Calculations on CdIn₂GeN₄ (I-42m, tetragonal) with r2SCAN yield a magnetization M of 0.00 μ_B/atom.
With r2SCAN+rVV10, we obtain for the (11-2) surface of Cu2CdGeTeS3 (Cm) a surface energy γ of 0.60 J/m^2.